| formula | space group | method | result |
|---|---|---|---|
| SrIrZnSn2 | P4/nmm | r²SCAN | unscreened plasma energy of free electrons 4.69 eV; least unscreened plasma energy over polarisations 3.93 eV; lowest plasmon 12.46 eV; sunlight absorbed by an opaque piece 41 %; daylight through a 10 nm film 27 %; width of hyperbolic range 0.00 eV |
| BaSrRhCu | R3m | r2SCAN+rVV10 | unscreened plasma energy of free electrons 2.01 eV; least unscreened plasma energy over polarisations 1.79 eV; lowest plasmon 8.23 eV; sunlight absorbed by an opaque piece 50 %; daylight through a 10 nm film 35 %; width of hyperbolic range 0.00 eV |
| Ba2AuGa3Ge4 | P-4m2 | r²SCAN | unscreened plasma energy of free electrons 4.70 eV; least unscreened plasma energy over polarisations 1.54 eV; lowest plasmon 12.26 eV; sunlight absorbed by an opaque piece 40 %; daylight through a 10 nm film 20 %; width of hyperbolic range 0.35 eV |
| HfZr6Zn5 | Immm | r²SCAN | unscreened plasma energy of free electrons 2.47 eV; least unscreened plasma energy over polarisations 2.38 eV; lowest plasmon 15.14 eV; plasmonic quality −ε1/ε2 at 633 nm 0.13; sunlight absorbed by an opaque piece 40 %; daylight through a 10 nm film 25 % |
| Zn3Ga2Al | P63/mmc | r²SCAN | unscreened plasma energy of free electrons 9.86 eV; least unscreened plasma energy over polarisations 9.53 eV; lowest plasmon 13.72 eV; plasmonic quality −ε1/ε2 at 633 nm 4.6; sunlight absorbed by an opaque piece 7 %; daylight through a 10 nm film 11 % |
| epsilon-Au3In | - | r²SCAN | unscreened plasma energy of free electrons 8.36 eV; least unscreened plasma energy over polarisations 7.73 eV; plasmonic quality −ε1/ε2 at 633 nm 0.79; sunlight absorbed by an opaque piece 22 %; daylight through a 10 nm film 31 %; width of hyperbolic range 0.00 eV |
| TaNbVMo | Imm2 | r²SCAN | unscreened plasma energy of free electrons 5.88 eV; least unscreened plasma energy over polarisations 4.71 eV; lowest plasmon 14.59 eV; plasmonic quality −ε1/ε2 at 633 nm 0.08; sunlight absorbed by an opaque piece 34 %; daylight through a 10 nm film 18 % |
| MgPd5Ga2 | I4/mmm | r²SCAN | unscreened plasma energy of free electrons 2.99 eV; least unscreened plasma energy over polarisations 2.60 eV; plasmonic quality −ε1/ε2 at 633 nm 0.44; sunlight absorbed by an opaque piece 34 %; daylight through a 10 nm film 20 %; width of hyperbolic range 0.00 eV |
| YSc4Ga5 | P4/mmm | r²SCAN | unscreened plasma energy of free electrons 3.58 eV; least unscreened plasma energy over polarisations 2.97 eV; lowest plasmon 14.22 eV; plasmonic quality −ε1/ε2 at 633 nm 0.04; sunlight absorbed by an opaque piece 41 %; daylight through a 10 nm film 18 % |
| Pd5Pt4Ag | P4/mmm | r²SCAN | unscreened plasma energy of free electrons 5.95 eV; least unscreened plasma energy over polarisations 4.71 eV; plasmonic quality −ε1/ε2 at 633 nm 1.0; sunlight absorbed by an opaque piece 23 %; daylight through a 10 nm film 21 %; width of hyperbolic range 0.00 eV |
| Sc3Au4Sn4 | Immm | r²SCAN | unscreened plasma energy of free electrons 2.88 eV; least unscreened plasma energy over polarisations 2.19 eV; lowest plasmon 12.77 eV; sunlight absorbed by an opaque piece 44 %; daylight through a 10 nm film 18 %; width of hyperbolic range 0.00 eV |
| LaPdCu4 | P-6m2 | r²SCAN | unscreened plasma energy of free electrons 4.36 eV; least unscreened plasma energy over polarisations 3.39 eV; plasmonic quality −ε1/ε2 at 633 nm 0.34; sunlight absorbed by an opaque piece 35 %; daylight through a 10 nm film 34 %; mean interband ε2 from 800 to 2500 nm 48 |
| Zn8As5P | F-43m | r²SCAN | unscreened plasma energy of free electrons 3.05 eV; lowest plasmon 15.62 eV; sunlight absorbed by an opaque piece 60 %; daylight through a 10 nm film 48 %; mean interband ε2 from 800 to 2500 nm 13 |
| MgIrGa | I4mm | r²SCAN | unscreened plasma energy of free electrons 3.22 eV; least unscreened plasma energy over polarisations 2.92 eV; lowest plasmon 17.91 eV; sunlight absorbed by an opaque piece 53 %; daylight through a 10 nm film 23 %; width of hyperbolic range 0.00 eV |
| Ti2WRh9 | P4/mmm | r²SCAN | unscreened plasma energy of free electrons 5.44 eV; least unscreened plasma energy over polarisations 5.20 eV; lowest plasmon 9.56 eV; sunlight absorbed by an opaque piece 34 %; daylight through a 10 nm film 8 %; width of hyperbolic range 0.00 eV |
| CaLaPd4Al2 | P-6m2 | r²SCAN | unscreened plasma energy of free electrons 5.05 eV; least unscreened plasma energy over polarisations 4.26 eV; lowest plasmon 11.66 eV; plasmonic quality −ε1/ε2 at 633 nm 0.74; sunlight absorbed by an opaque piece 35 %; daylight through a 10 nm film 48 % |
| La3MgGa2 | P-3m1 | r²SCAN | unscreened plasma energy of free electrons 2.23 eV; least unscreened plasma energy over polarisations 2.02 eV; lowest plasmon 11.88 eV; plasmonic quality −ε1/ε2 at 633 nm 0.07; sunlight absorbed by an opaque piece 40 %; daylight through a 10 nm film 18 % |
| Nb6PdPt | I4/mmm | r²SCAN | unscreened plasma energy of free electrons 4.39 eV; least unscreened plasma energy over polarisations 4.23 eV; lowest plasmon 11.66 eV; plasmonic quality −ε1/ε2 at 633 nm 0.22; sunlight absorbed by an opaque piece 33 %; daylight through a 10 nm film 14 % |
| ZrPd12Sn3 | P4/mmm | r²SCAN | unscreened plasma energy of free electrons 2.57 eV; least unscreened plasma energy over polarisations 2.17 eV; plasmonic quality −ε1/ε2 at 633 nm 0.11; sunlight absorbed by an opaque piece 38 %; daylight through a 10 nm film 15 %; width of hyperbolic range 0.00 eV |
| TiTaCuAu | P4mm | r²SCAN | unscreened plasma energy of free electrons 3.36 eV; least unscreened plasma energy over polarisations 1.73 eV; lowest plasmon 15.11 eV; sunlight absorbed by an opaque piece 45 %; daylight through a 10 nm film 14 %; width of hyperbolic range 0.00 eV |
| RuIrPd | P3m1 | r²SCAN | unscreened plasma energy of free electrons 6.43 eV; least unscreened plasma energy over polarisations 4.41 eV; plasmonic quality −ε1/ε2 at 633 nm 0.75; sunlight absorbed by an opaque piece 22 %; daylight through a 10 nm film 10 %; width of hyperbolic range 0.00 eV |
| HfTaSn | I4/mmm | r²SCAN | unscreened plasma energy of free electrons 3.73 eV; least unscreened plasma energy over polarisations 3.61 eV; lowest plasmon 18.20 eV; sunlight absorbed by an opaque piece 45 %; daylight through a 10 nm film 25 %; width of hyperbolic range 0.00 eV |
| RhGaSn | F-43m | r²SCAN | unscreened plasma energy of free electrons 7.51 eV; lowest plasmon 14.39 eV; plasmonic quality −ε1/ε2 at 633 nm 0.36; sunlight absorbed by an opaque piece 32 %; daylight through a 10 nm film 40 %; mean interband ε2 from 800 to 2500 nm 13 |
| Na3CmF8 | I4/mmm | r²SCAN | unscreened plasma energy of free electrons 1.06 eV; least unscreened plasma energy over polarisations 0.16 eV; lowest plasmon 0.67 eV; width of clear window above plasmon 0.05 eV; sunlight absorbed by an opaque piece 90 %; daylight through a 10 nm film 88 % |
| Hf4SiAs | P4/mcc | r²SCAN | unscreened plasma energy of free electrons 3.80 eV; least unscreened plasma energy over polarisations 2.28 eV; lowest plasmon 18.91 eV; sunlight absorbed by an opaque piece 46 %; daylight through a 10 nm film 23 %; width of hyperbolic range 0.00 eV |
| HfCuSn2 | P4/nmm | r²SCAN | unscreened plasma energy of free electrons 4.69 eV; least unscreened plasma energy over polarisations 3.85 eV; lowest plasmon 14.44 eV; sunlight absorbed by an opaque piece 42 %; daylight through a 10 nm film 19 %; width of hyperbolic range 0.00 eV |
| AgGa14Al | P4/mmm | r²SCAN | unscreened plasma energy of free electrons 9.19 eV; lowest plasmon 13.77 eV; plasmonic quality −ε1/ε2 at 633 nm 2.9; sunlight absorbed by an opaque piece 8 %; daylight through a 10 nm film 8 %; width of hyperbolic range 0.00 eV |
| Sc4Cu2In5 | P2/m | r²SCAN | unscreened plasma energy of free electrons 3.91 eV; least unscreened plasma energy over polarisations 2.77 eV; lowest plasmon 12.79 eV; plasmonic quality −ε1/ε2 at 633 nm 0.17; sunlight absorbed by an opaque piece 40 %; daylight through a 10 nm film 28 % |
| Sr3CaMg3 | Cmmm | r²SCAN | unscreened plasma energy of free electrons 3.48 eV; lowest plasmon 8.76 eV; plasmonic quality −ε1/ε2 at 633 nm 1.1; sunlight absorbed by an opaque piece 32 %; daylight through a 10 nm film 53 %; width of hyperbolic range 0.00 eV |
| Rh12IrPt3 | P4/mmm | r²SCAN | unscreened plasma energy of free electrons 7.63 eV; least unscreened plasma energy over polarisations 6.97 eV; lowest plasmon 8.81 eV; plasmonic quality −ε1/ε2 at 633 nm 1.1; sunlight absorbed by an opaque piece 17 %; daylight through a 10 nm film 11 % |
| Hf2TiPt | P4/mmm | r²SCAN | unscreened plasma energy of free electrons 3.35 eV; least unscreened plasma energy over polarisations 3.22 eV; lowest plasmon 12.93 eV; plasmonic quality −ε1/ε2 at 633 nm 0.21; sunlight absorbed by an opaque piece 41 %; daylight through a 10 nm film 26 % |
| Ni4AlSi2 | P2_1/m | r²SCAN | unscreened plasma energy of free electrons 3.70 eV; least unscreened plasma energy over polarisations 3.01 eV; lowest plasmon 20.05 eV; plasmonic quality −ε1/ε2 at 633 nm 0.16; sunlight absorbed by an opaque piece 43 %; daylight through a 10 nm film 34 % |